DFT results

* Cd2Si2AsP3 in C2: r2SCAN (remark: signs depend on the cell's orientation) piezoelectric strain coefficient (d14) -1.6 pC/N, piezoelectric strain coefficient (d16) -0.8 pC/N, piezoelectric strain coefficient (d21) -1.6 pC/N, piezoelectric strain coefficient (d22) 0.1 pC/N, piezoelectric strain coefficient (d23) 1.5 pC/N, piezoelectric strain coefficient (d25) 1.0 pC/N